* Cu7Zn2Ga2 (Imm2), (010) surface, 5.4 Å film: HSE (remark: doubtful: it includes the strain energy of another functional's geometry) specific surface energy 1.21 J/m²
* Cd<sub>7</sub>S<sub>3</sub>SeTe<sub>3</sub> (Cm, monoclinic), Bi replacing Te (Bi<sub>Te</sub>) (site 1 of 3), 1 of 9 replaced: r²SCAN (remark: doubtful: the moment doesn't fit the electron count, so bands are partly filled on this k-mesh) total spin moment per cell 0.750 μB, largest atomic spin magnetic moment 0.204 μB
* Mo<sub>2</sub>Pd<sub>3</sub> (I4/mmm, tetragonal): PET-OMat-S (machine-learned potential) frequency of the lowest Γ-point optical mode (negative values denote imaginary frequencies) 84.89 cm^-1
* Al3B3N3Sb2P (P31m): GGA-PBEsol ΔH<sub>f</sub> -0.41 eV per atom
* Hf5Ti3C2N4 (P1): PET-OMAD-S (machine-learned potential) isotropic shear modulus μ (Hill approximation) 122.8 GPa, E<sub>Hill</sub> 306.0 GPa, highest Γ-point phonon frequency of the simulation cell 700.9 cm^-1, alloy formation enthalpy from the P1 parent compounds Hf<sub>4</sub>CN<sub>2</sub> and Ti<sub>4</sub>CN<sub>2</sub> 33.63 meV atom⁻¹, Voigt-Reuss-Hill Poisson ratio ν<sub>VRH</sub> 0.245, polycrystalline P-wave velocity 5.832 km s⁻¹
* CsRb2Ag3As2 (R-3m): GGA-PBEsol compression modulus 24 GPa
* Y<sub>5</sub>ScSb<sub>6</sub> (C2/m, monoclinic), neutral Y vacancy (V<sub>Y</sub>) (site 1 of 3), 36-atom cell, chemical potentials of the pure elements: r²SCAN defect formation energy 5.20 eV
* Sn<sub>3</sub>GeS<sub>3</sub>Se<sub>5</sub> (Pm, monoclinic), Br replacing Se (Br<sub>Se</sub>) (site 1 of 5), 1 of 10 replaced: r²SCAN+D3(BJ) cell parameter a 6.428 angstrom, lattice constant b 3.727 angstrom, cell length c 12.36 angstrom, mean dopant-site bond length (CN = 3) 2.865 angstrom, relative change in volume per atom 1.472 %
* Si4CGe3 (Pmm2), B substituting for C, 1 in 4: r²SCAN cell parameter a 3.687 angstrom, lattice constant b 7.467 angstrom, cell length c 5.285 angstrom, mean dopant-site bond length (CN = 4) 2.088 angstrom, relative change in volume per atom 0.964 %
* Mg2Au3Ag4 (C2/m): r²SCAN mean density of states in a window of roughly ±0.4 eV centred on E<sub>F</sub> 0.248 states/eV per atom
* ZrNiZn3 (P-1): GGA-PBEsol mean density of states in a window of roughly ±0.4 eV centred on E<sub>F</sub> 0.548 states/eV per atom
* La<sub>2</sub>Rh<sub>3</sub>AuSb<sub>4</sub> (P-4m2, tetragonal), neutral Rh antisite on the Sb site (Rh<sub>Sb</sub>) (site 3 of 3), 30-atom cell, chemical potentials of the pure elements: r²SCAN defect formation energy 2.48 eV